Simulation summary

* YCu<sub>3</sub>B<sub>2</sub> in P6/mmm: PBEsol basal-plane ρλ 9.068 10⁻¹⁶ Ω m², bulk resistivity × MFP, c direction 7.066 10⁻¹⁶ Ω m², Poisson's ratio ν<sub>H</sub> in the Hill approximation 0.295, speed of sound (longitudinal, polycrystalline) 6.175 km/s, S-wave velocity of the polycrystalline material 3.330 km/s, Debye characteristic temperature from elastic data 487.7 K
* PbHg<sub>3</sub>S<sub>4</sub> in I-42m: PBEsol E<sub>f</sub> -0.21 eV atom⁻¹
* CsNa<sub>2</sub>BiBr<sub>6</sub> in R3, (0001) biaxial strain, ε = +1.2%: r2SCAN a 7.758 angstrom, c 20.69 angstrom, ρ 4.007 g/cc, ⟨d<sub>NN</sub>⟩ 2.969 angstrom, min. Na–1NN distance 2.952 angstrom, largest Na–ligand distance in the first coordination shell 3.083 angstrom
* Ru<sub>3</sub>PtGeSi<sub>3</sub> in P4mm: PBEsol+DMFT largest screened d-shell local moment in the paramagnetic phase 0.113 μ_B, max. instantaneous d moment 1.428 μ_B, quasiparticle mass enhancement 1.072
* SrAl<sub>2</sub>O<sub>4</sub> in Pnma: PBEsol (remark: without LO-TO splitting) ω<sub>max</sub>(Γ) 749 cm-1
* ordered Sn<sub>0.5</sub>Si<sub>3</sub>Ge<sub>2.5</sub>C in R3m: HSE06 electronic DOS in a window of about ±0.4 eV centered on the Fermi energy 0.034 states/eV per atom
* AuAs in P-3m1: PBEsol electronic DOS in a window of about ±0.2 eV centered on the Fermi energy 0.381 states/eV per atom, ħω_p (directional average) 6.228 eV, basal-plane Drude plasma energy ħω_p 6.770 eV, c-axis unscreened plasma energy 4.968 eV, ρ<sub>0λ</sub> averaged over transport directions 12.07 10⁻¹⁶ Ω m², basal-plane ρλ 10.30 10⁻¹⁶ Ω m²
* ordered Rb<sub>0.5</sub>Cs<sub>0.5</sub>AgAuP in C2: rev-vdW-DF2 m<sub>h</sub>* (harmonic average over directions) 0.305 m₀, RbCsAu<sub>4</sub>P<sub>2</sub>–RbCsAg<sub>4</sub>P<sub>2</sub> mixing energy (I-4m2 endmembers as reference) -8.270 meV/atom
* InGa2AlAs4 in Pmm2, +0.8% biaxial strain in the (001) plane: PET-OMAD-S (machine-learned potential) (remark: without LO-TO splitting) ω<sub>max</sub>(Γ) 355 cm-1
* ordered TiTaSi<sub>0.25</sub>Ge<sub>0.75</sub> in Amm2: r2SCAN volume per atom 16.9 Å3/atom
* ordered Hg<sub>0.2</sub>Cd<sub>0.8</sub>Se<sub>0.2</sub>Te<sub>0.8</sub> in R3m, (0001) biaxial strain, ε = +0.75%: r2SCAN+rVV10+SOC (remark: doubtful: the gap is so narrow that the bands may be crossed or inverted) computed energy band gap 0.13 eV
* Cu<sub>2</sub>CdTiSTe<sub>3</sub> in Cm: LDA E<sub>f</sub> -0.28 eV atom⁻¹
* HfMnAu<sub>4</sub> in C2/m, applied [010]–[100] shear of +4.5%: PBEsol+DMFT computed energy band gap 0.00 eV
* BaSr<sub>2</sub>Pb<sub>3</sub>S<sub>6</sub> in C2/m: r2SCAN0 computed energy band gap 3.37 eV
* ordered MgS<sub>0.5</sub>Se<sub>0.25</sub>Te<sub>0.25</sub> in Pm: HISS computed energy band gap 3.29 eV
* SrAl<sub>2</sub>Zn<sub>2</sub>Ga<sub>2</sub> in R-3m: PBEsol bulk modulus B 55 GPa
* HP-Bi<sub>2</sub>O<sub>3</sub> in P31c: r2SCAN+D4 computed minimum direct band gap 2.107 eV [measured: Bi2O3 (β, tetragonal, P-421c): band gap = 2.58 eV]
* CoCuSn<sub>4</sub> in P4/mmm: PBEsol computed energy band gap 0.00 eV
* SrMg3SnN4 in Cm: GW (G0W0 from HSE06) computed minimum direct band gap 2.506 eV
* MgBiSbF<sub>12</sub> in P1, (001) biaxial strain, ε = +1.5%: HSE12 computed minimum direct band gap 5.603 eV
* CaZnSSe in Pmm2: LDA (remark: without LO-TO splitting) ω<sub>max</sub>(Γ) 292 cm-1
* LaZnAs in P6<sub>3</sub>/mmc: r2SCAN+D3(BJ) E<sub>f</sub> -0.99 eV atom⁻¹
* ordered Ba<sub>0.5</sub>Sr<sub>1.5</sub>ZnAsSb in Pm: r2SCAN volume per atom 32.2 Å3/atom
* RbAgSb<sub>2</sub>S<sub>4</sub> in C2: MS2 computed minimum direct band gap 1.303 eV
* CdHfN<sub>2</sub> in R-3m, (0001) biaxial strain, ε = -1.6%: PET-OMat-S (machine-learned potential) energy relative to the unstrained structure 9.165 meV/atom, mean in-plane stress σ<sub>∥</sub> (positive = tensile) -7.326 GPa
* TeS2 in P-3m1: RPA@r2SCAN energy per atom referenced to the C2 structure 83.86 meV/atom
* SrPdP in I4<sub>1</sub>md: MACE-MPA-0 (machine-learned potential) bulk modulus B 72 GPa
* FeIn<sub>3</sub> in P4<sub>2</sub>/mnm, constrained to the RuIn<sub>3</sub> lattice: r2SCAN net magnetization 0.51 μB/atom
* GaAl<sub>2</sub>N<sub>3</sub> in P4/nmm: r2SCAN a 2.898 angstrom, c 12.34 angstrom, ρ 5.312 g/cc, ⟨d<sub>NN</sub>⟩ 2.014 angstrom, min. Al–1NN distance 1.993 angstrom, largest Al–ligand distance in the first coordination shell 2.067 angstrom
* CdSe in I4/m: PBEsol+D3 (remark: without LO-TO splitting) ω<sub>max</sub>(Γ) 238 cm-1
* Sc<sub>3</sub>Pd<sub>2</sub>Au in P4/mmm: MACE-MPA-0 (machine-learned potential) volume per atom 18.7 Å3/atom
* Li<sub>2</sub>MgBr<sub>4</sub> in Cmmm, applied [100]–[001] shear of +2.25%: MACE-MPA-0 (machine-learned potential) wavenumber of the lowest-lying optical phonon at the Brillouin zone centre (negative if imaginary) 57.90 cm-1